DFT results

Crystal, Symmetry, System, Functional, Remark, Substitution energy [eV]
monoclinic SnNb2O6, "C2/c, #15", "vanadium replacing Nb, 1 in every 8 substituted", r2SCAN+SOC, doubtful: it includes the strain energy of another functional's geometry, 1.74